GFN1-xTB (tight binding) predicts that AlGa7P3As5 in Cm, monoclinic has a mean atomic volume of 23.1 Å3/atom.